Calculated properties

CaAl4SiN6 [P21], (20-1) surface by r2SCAN => surface formation energy 1.77 J m-2
Li2CuAsS4 [No. 82], (101) face by r2SCAN => surface formation energy 0.39 J m-2
In4Sb3Se [No. 121], (105) face by r²SCAN+rVV10 (remark: perhaps lowered by a distortion) => surface formation energy 0.50 J m-2
alpha-indium(I) chloride [No. 198], (110) face by r²SCAN+rVV10 => surface formation energy 0.22 J m-2